Task: estimate the MACE-MPA-0 (machine-learned potential) result for Mn2Al2PbSn in P4mm.
Answer: energy of formation 0.01 eV per atom